First-principles data

We ran MACE-MPA-0 (machine-learned potential) on Sn2Cu3Ni3 (Amm2, no. 38) (+2.4% (001) biaxial strain) and found that its E(ε) − E(0) is 8.753 meV/atom and its direction-averaged in-plane stress σip (positive for tension) is 4.114 GPa. We ran DFT (PBE) on Sn4Ge7Si (P3m1) (+1.6% biaxial strain in the (0001) plane) and found that its electronic density of states near the Fermi level (within about 0.4 eV) is 0.126 states/eV per atom. When NbTaO5 (I4mm, no. 107) is calculated with DFT (PBE) (remark: doubtful: it includes the strain energy of another functional's geometry), the formation enthalpy is -2.63 eV per atom. When RhCo4Ag (P-6) (+1.5% biaxial strain in the (10-10) plane) is calculated with DFT (PBE), the magnetic moment per atom is 1.31 μ_B/atom.